Computed values

Q: What does HSE06 at r²SCAN's lattice give for the silicon-oxygen pair (Si_Ga–O_i) in monoclinic InGaZnO4 (P2/m) (Ga/Zn row ordering, q = -1, point group C1)?
A: The average distance between the defect Si atom and 4 neighboring O atoms is 1.690 Å and the 2nd shortest d(O–Si) at the defect is 1.692 Å.